DFT results

When SF4 adsorbed on silicon (100)-(2×1) terminated with one Cl per dimer atom (molecular adsorbate, areal density 0.85 nm⁻²) is calculated with RPBE-D3//r2SCAN+rVV10 (remark: not checked against measurements; at best metastable, as a reacted form is lower in r2SCAN+rVV10), the adsorption energy (negative if bound) is -0.17 eV.

We ran rev-vdW-DF2 on solid Ga2(OSiMe3)2Cl4 (hypothetical molecular crystal, P21/c, primitive cell containing 2 f.u., structure prototype: the Al analog) and found that its mean Ga-Cl bond length is 2.149 Å, its mean Ga-O bond length is 1.914 Å, its mean bridged Ga-Ga distance is 2.859 Å, its shortest intermolecular Cl-H contact is 2.79 Å, its shortest intermolecular Cl-C contact is 3.65 Å and its shortest intermolecular Cl-Si contact is 4.12 Å.